Simulation summary

[r2SCAN] indium monophosphide (F-43m), in tension along [210], other stresses relaxed: length of the most stretched In–P bond at 12.5% tensile strain = 2.656 Å, length of the most stretched In–P bond at 15% tensile strain = 2.684 Å, length of the most stretched In–P bond at 17.5% tensile strain = 2.713 Å, length of the most stretched In–P bond at 20% tensile strain = 2.743 Å, length of the most stretched In–P bond at 22.5% tensile strain = 2.773 Å, length of the most stretched In–P bond at 25% tensile strain = 2.798 Å